MACE-MPA-0 (machine-learned potential) run on Ag5Cu4 (I4/mmm) finished: bulk modulus B = 98 GPa
PBEsol run on Lu₃Zr₂N₄ (P-3m1) finished: density of electronic states g(E) within roughly 0.2 eV on either side of the Fermi level = 0.383 states/eV per atom, modulus of rigidity (Hill average) = 62.95 GPa, Hill Young's modulus E_H = 167.6 GPa, c11 = 350.8 GPa, c12 = 89.83 GPa, c13 = 79.36 GPa
rMS-RPBEl run on VCrC (P3m1), using the HfCrC cell parameters finished: density of electronic states g(E) within roughly 0.2 eV on either side of the Fermi level = 0.666 states/eV per atom, average v_F = 2.681 10⁵ m/s
LDA run on Sc₂SeTe (R-3m) finished: lowest optical phonon frequency at Γ (imaginary shown as negative) = 128.7 cm^-1
PBEsol run on FeCo₄Pd (P3m1), using the FeCo₄Ni cell parameters finished: lowest optical phonon frequency at Γ (imaginary shown as negative) = 76.31 cm^-1
optB88-vdW run on BaSr₂Ca₃Mg₆ (C2/m) finished: calculated bandgap = 0.00 eV
PBEsol run on Mg₄HgZnO₆ (C2/m) (remark: without LO-TO splitting) finished: highest optical phonon frequency at Γ = 591 cm^-1
DSH run on BaBeAsH (P3m1) finished: calculated smallest direct gap = 2.878 eV
PBEsol run on NaK₃TiS₄ (P-43m), using the NaAg₃TiS₄ cell parameters (remark: doubtful) finished: ε_∞ (isotropic average) = 4.528, directionally averaged long-wavelength refractive index = 2.128
PET-MAD-S 1.6 (machine-learned potential) run on CaCdGa₃ (I-4m2) finished: lowest optical phonon frequency at Γ (imaginary shown as negative) = 55.20 cm^-1
OFR2 run on Ti2Cr2C3 (C2/m) (remark: doubtful: it includes the strain energy of another functional's geometry) finished: enthalpy of formation = -0.61 eV/atom
HSE06 run on PdPt₂As₂ (R-3m) finished: lowest optical phonon frequency at Γ (imaginary shown as negative) = 40.80 cm^-1
r2SCAN run on KMgAuSe₂ (P2/c) finished: lattice parameter a = 7.340 angstrom, b-axis lattice constant = 5.654 angstrom, lattice parameter c = 6.934 angstrom, ρ = 5.008 g/cm^3, mean nearest-neighbour (NN) spacing = 2.651 angstrom, conventional-cell β = 105.4 °
r2SCAN run on SrCa₂O₃ (P-3m1), under 12 GPa finished: ε(0) = 12.3
GW (G₀W₀@HSE06) run on SnSi₃ (R3m), biaxial ε_∥ = +1.6%, (0001) plane finished: calculated smallest direct gap = 0.984 eV
WC run on Ta₂Nb₂CN (P3m1) finished: calculated bandgap = 0.00 eV